Simulation summary

r2SCAN meta-GGA run on α-Al2O3 (R-3c), Na on Al's site, net spin 3 μB at charge +1 and 2 μB at charge 0 (remark: the spin is unsure; such values missed their lab check) finished: energy of the effective phonon mode at charge +1, 1D configuration coordinate for the +1/0 transition = 44 meV, lattice relaxation energy in charge state 0, starting from the relaxed structure of charge state +1 = 0.60 eV, Huang–Rhys factor in charge state 0, starting from the geometry of charge state +1 = 7.9, energy of the effective phonon mode at charge 0, 1D configuration coordinate for the +1/0 transition = 48 meV, 0 K emission peak width (FWHM) for capture of a CBM electron by the +1 charge state = 0.52 eV
HISS run on alpha-quartz O2Si, Zr–Zr complex (ZrSi–ZrSi), N↑ − N↓ equivalent to 1 μB at q = +1 and 0 μB at q = 0 (remark: it has rearranged away from the named sites; the pair isn't bound at some charges; one vibration describes it poorly; such values missed their lab check) finished: energy of the effective phonon mode at charge +1, 1D configuration coordinate for the +1/0 transition = 21 meV, Huang–Rhys factor in charge state 0, starting from the geometry of charge state +1 = 98, energy of the effective phonon mode at charge 0, 1D configuration coordinate for the +1/0 transition = 21 meV, 0 K emission peak width (FWHM) for capture of a CBM electron by the +1 charge state = 0.58 eV
r2SCAN meta-GGA run on wurtzite BeO (P63mc), Li on Be's site, net spin 1 μB at charge 0 and 0 μB at charge -1 (remark: such values missed their lab check) finished: energy of the effective phonon mode at charge 0, 1D configuration coordinate for the 0/-1 transition = 59 meV, lattice relaxation energy in charge state -1, starting from the relaxed structure of charge state 0 = 0.77 eV, Huang–Rhys factor in charge state -1, starting from the geometry of charge state 0 = 7.0, energy of the effective phonon mode at charge -1, 1D configuration coordinate for the 0/-1 transition = 95 meV, 0 K emission peak width (FWHM) for capture of a CBM electron by the 0 charge state = 0.76 eV
r2SCAN meta-GGA run on rhombohedral perovskite AlLaO3, substitutional Cu impurity at the Al site (CuAl), N↑ − N↓ equivalent to 1 μB at q = +1 and 2 μB at q = 0 (remark: such values missed their lab check) finished: energy of the effective phonon mode at charge +1, 1D configuration coordinate for the +1/0 transition = 32 meV, lattice relaxation energy in charge state 0, starting from the relaxed structure of charge state +1 = 0.68 eV, Huang–Rhys factor in charge state 0, starting from the geometry of charge state +1 = 13, energy of the effective phonon mode at charge 0, 1D configuration coordinate for the +1/0 transition = 41 meV, 0 K emission peak width (FWHM) for capture of a CBM electron by the +1 charge state = 0.49 eV
r2SCAN meta-GGA run on HfO4Zr (Pc, No. 7), H–Sc complex (H_i–Sc_Hf), μ_tot(q = +1) = 1 μB, μ_tot(q = 0) = 0 μB, q = +1 in a metastable atomic configuration (remark: one charge would lose its carrier to a band; such values missed their lab check) finished: energy of the effective phonon mode at charge +1, 1D configuration coordinate for the +1/0 transition = 25 meV, lattice relaxation energy in charge state 0, starting from the relaxed structure of charge state +1 = 0.95 eV, Huang–Rhys factor in charge state 0, starting from the geometry of charge state +1 = 22, energy of the effective phonon mode at charge 0, 1D configuration coordinate for the +1/0 transition = 35 meV, 0 K emission peak width (FWHM) for capture of a CBM electron by the +1 charge state = 0.54 eV
HSE06 hybrid DFT run on GaN, F–Sc complex (F_i–Sc_Ga), N↑ − N↓ equivalent to 0 μB at q = +1 and 1 μB at q = 0 (remark: the same atoms are lower as another defect; one charge is never the lowest (negative U); one vibration describes it poorly; such values missed their lab check) finished: energy of the effective phonon mode at charge +1, 1D configuration coordinate for the +1/0 transition = 27 meV, energy of the effective phonon mode at charge 0, 1D configuration coordinate for the +1/0 transition = 34 meV
DD-r2SCAN run on tetragonal O3SrTi (I4/mcm, No. 140), substitutional Zn impurity at the Ti site (ZnTi), N↑ − N↓ equivalent to 1 μB at q = -1 and 0 μB at q = -2 (remark: one charge is never the lowest (negative U); depends on the cell's size; may include a distortion of the host itself; such values missed their lab check) finished: energy of the effective phonon mode at charge -1, 1D configuration coordinate for the -1/-2 transition = 25 meV, lattice relaxation energy in charge state -2, starting from the relaxed structure of charge state -1 = 1.42 eV, Huang–Rhys factor in charge state -2, starting from the geometry of charge state -1 = 45, energy of the effective phonon mode at charge -2, 1D configuration coordinate for the -1/-2 transition = 27 meV, 0 K emission peak width (FWHM) for capture of a CBM electron by the -1 charge state = 0.57 eV
HSE06 hybrid DFT run on zinc-blende CdTe (F-43m), Cu on Cd's site, net spin 1 μB at charge 0 and 0 μB at charge -1 (remark: such values missed their lab check) finished: energy of the effective phonon mode at charge 0, 1D configuration coordinate for the 0/-1 transition = 8 meV, lattice relaxation energy in charge state -1, starting from the relaxed structure of charge state 0 = 0.12 eV, Huang–Rhys factor in charge state -1, starting from the geometry of charge state 0 = 11, energy of the effective phonon mode at charge -1, 1D configuration coordinate for the 0/-1 transition = 9 meV, 0 K emission peak width (FWHM) for capture of a CBM electron by the 0 charge state = 0.09 eV
DD-r2SCAN run on Si, Zn–S complex (ZnSi–SSi), N↑ − N↓ equivalent to 1 μB at q = +1 and 0 μB at q = 0 (remark: such values missed their lab check) finished: energy of the effective phonon mode at charge +1, 1D configuration coordinate for the +1/0 transition = 23 meV, lattice relaxation energy in charge state 0, starting from the relaxed structure of charge state +1 = 0.12 eV, Huang–Rhys factor in charge state 0, starting from the geometry of charge state +1 = 4.4, energy of the effective phonon mode at charge 0, 1D configuration coordinate for the +1/0 transition = 27 meV, 0 K emission peak width (FWHM) for capture of a CBM electron by the +1 charge state = 0.14 eV
r2SCAN meta-GGA run on GaInO4Zn (P2/m, No. 10), vacancy–Zn complex (VGa–ZnGa), ordered-cation model, N↑ − N↓ equivalent to 1 μB at q = -1 and 0 μB at q = -2 (remark: one charge is never the lowest (negative U); the spin is unsure; the pair isn't bound at some charges; one vibration describes it poorly; such values missed their lab check) finished: energy of the effective phonon mode at charge -1, 1D configuration coordinate for the -1/-2 transition = 17 meV, Huang–Rhys factor in charge state -2, starting from the geometry of charge state -1 = 66, energy of the effective phonon mode at charge -2, 1D configuration coordinate for the -1/-2 transition = 19 meV
r2SCAN meta-GGA run on hexagonal GeO2, substitutional Al impurity at the Ge site (AlGe), μ_tot(q = +1) = 2 μB, μ_tot(q = 0) = 1 μB, q = +1 in a metastable atomic configuration (remark: one charge would lose its carrier to a band; such values missed their lab check) finished: energy of the effective phonon mode at charge +1, 1D configuration coordinate for the +1/0 transition = 18 meV, lattice relaxation energy in charge state 0, starting from the relaxed structure of charge state +1 = 0.45 eV, Huang–Rhys factor in charge state 0, starting from the geometry of charge state +1 = 9.8, energy of the effective phonon mode at charge 0, 1D configuration coordinate for the +1/0 transition = 24 meV, 0 K emission peak width (FWHM) for capture of a CBM electron by the +1 charge state = 0.41 eV
r2SCAN meta-GGA run on OZn, vacancy–Ga complex (VO–GaZn), N↑ − N↓ equivalent to 1 μB at q = +2 and 0 μB at q = +1 (remark: one charge is never the lowest (negative U); the pair isn't bound at some charges; one charge would lose its carrier to a band; such values missed their lab check) finished: energy of the effective phonon mode at charge +2, 1D configuration coordinate for the +2/+1 transition = 12 meV, lattice relaxation energy in charge state +1, starting from the relaxed structure of charge state +2 = 0.99 eV, Huang–Rhys factor in charge state +1, starting from the geometry of charge state +2 = 50, energy of the effective phonon mode at charge +1, 1D configuration coordinate for the +2/+1 transition = 17 meV
r2SCAN meta-GGA run on baddeleyite-type HfO2, H–vacancy complex (H_i–Va_Hf), μ_tot(q = -1) = 0 μB, μ_tot(q = -2) = 1 μB, q = -2 in a metastable atomic configuration (remark: one charge is never the lowest (negative U); one vibration describes it poorly; such values missed their lab check) finished: energy of the effective phonon mode at charge -1, 1D configuration coordinate for the -1/-2 transition = 65 meV, energy of the effective phonon mode at charge -2, 1D configuration coordinate for the -1/-2 transition = 33 meV
r2SCAN meta-GGA run on beta-Ga2O3 (C2/m), Hf on Ga's site next to a vacancy of Ga, on the Ga site with 4 O neighbours at a mean 1.84 Å and the Ga site with 4 O neighbours at a mean 1.84 Å, net spin 2 μB at charge +2 and 1 μB at charge +1 (remark: the spin is unsure; one charge is never the lowest (negative U); the pair isn't bound at some charges; one vibration describes it poorly; such values missed their lab check) finished: energy of the effective phonon mode at charge +2, 1D configuration coordinate for the +2/+1 transition = 17 meV, Huang–Rhys factor in charge state +1, starting from the geometry of charge state +2 = 70, energy of the effective phonon mode at charge +1, 1D configuration coordinate for the +2/+1 transition = 29 meV
HISS run on hafnon (HfO4Si), substitutional Fe impurity at the Hf site (FeHf), μ_tot(q = +1) = 7 μB, μ_tot(q = 0) = 6 μB, q = 0 in a metastable atomic configuration (remark: such values missed their lab check) finished: energy of the effective phonon mode at charge +1, 1D configuration coordinate for the +1/0 transition = 32 meV, lattice relaxation energy in charge state 0, starting from the relaxed structure of charge state +1 = 1.59 eV, Huang–Rhys factor in charge state 0, starting from the geometry of charge state +1 = 45, energy of the effective phonon mode at charge 0, 1D configuration coordinate for the +1/0 transition = 31 meV, 0 K emission peak width (FWHM) for capture of a CBM electron by the +1 charge state = 0.59 eV
HSE06 hybrid DFT run on hexagonal La2O3 (P-3m1, No. 164), substitutional Sr impurity at the La site (SrLa), N↑ − N↓ equivalent to 2 μB at q = +1 and 1 μB at q = 0 (remark: the same atoms are lower as another defect; such values missed their lab check) finished: energy of the effective phonon mode at charge +1, 1D configuration coordinate for the +1/0 transition = 20 meV, lattice relaxation energy in charge state 0, starting from the relaxed structure of charge state +1 = 1.09 eV, Huang–Rhys factor in charge state 0, starting from the geometry of charge state +1 = 41, energy of the effective phonon mode at charge 0, 1D configuration coordinate for the +1/0 transition = 21 meV, 0 K emission peak width (FWHM) for capture of a CBM electron by the +1 charge state = 0.43 eV